Simulation summary

## bare Ru(0001), reaction Ti(NMe2)4 → Ti(NMe2)3* + NMe2* (Ti(NMe2)4 = tetrakis(dimethylamido)titanium) at a full inhibitor layer of bis(dimethylamino)dimethylsilane (bound by SiMe2(NMe2)2 → SiC6H17N2* + ½ H2; 1.9 per nm²), less one molecule per cell,, 1.57 nm² cell
optB88-vdW//r2SCAN+rVV10 results
remark: not checked against measurements; the inhibitors move aside, over an unknown barrier
reaction energy from the separated reactants to the adsorbed products: -1.43 eV

## cyclo[CH(SiH)CHCHCHCH]* → cyclo[CH(Si)CHCHCHCH]* + H* on Co/Si-terminated CoSi$_{2}$(110)
RPBE//rev-vdW-DF2 results
remark: not checked against measurements
reaction energy at infinite separation of the adsorbed species: -0.54 eV